{"compound": "bilayer of BiTeI (Te-Bi-I from the bottom) on BiTeI (I-Bi-Te from the bottom) midway between AcB CbA and AcB AcB stacking", "system": "atomic planes listed from the bottom, A/B/C for anions and a/b/c for cations", "method": "HSE06-D3(BJ) on r2SCAN+rVV10 geometries", "remark": "not checked against measurements; sensitive to the layer spacing, which this method didn't relax", "energy relative to AcB CbA stacking [meV per unit cell]": 19.37}
{"compound": "bilayer of SnSSe (S-Sn-Se from the bottom) on SnSSe (Se-Sn-S from the bottom) in AcB AcB stacking", "system": "atomic planes listed from the bottom, A/B/C for anions and a/b/c for cations", "method": "HSE06-D3(BJ) on r2SCAN+rVV10 geometries", "remark": "not checked against measurements; sensitive to the layer spacing, which this method didn't relax", "energy relative to AcB CbA stacking [meV per unit cell]": -22.43}